We ran r2SCAN on La6PtZn5 [No. 65] and found that its bandwidth of hyperbolic dispersion is 0.00 eV and its average imaginary part of the interband relative permittivity (800–2500 nm) is 38.
When Ba2Sr3In5Sn [P-6m2] is calculated with r2SCAN, the N(EF) with SOC is 0.31 per eV per atom.
We ran r2SCAN on Mg3(OH)2F4 [No. 58] and found that its ΔE_hull is 0.0 meV atom⁻¹, its atomization energy per atom is 4.68 eV atom⁻¹ and its density ρ is 2.92 g cm⁻³.
When BaScF5 [Immm] is calculated with HSE06, the calculated Eg is 8.9 eV.